DFT results

According to DFT-HSE06, LaHfPO6 [#149] has a formation energy per atom of -3.1 eV per atom.

At the DFT-PBEsol level, CeCoGeH [#129] (remark: doubtful: the average over energy may be far from the value at the Fermi level itself, and can even change the other way) shows a D(E) averaged from about 0.2 eV below to about 0.2 eV above EF of 1.300 states/eV per atom.

According to DFT-PBEsol, Mo3Co3Ru [#160] (at 8 gigapascals) has a net spin moment of 0.3 μB per atom.

At the DFT-r2SCAN level, AlW7 [#123] shows a volume of 16 Å³ per atom.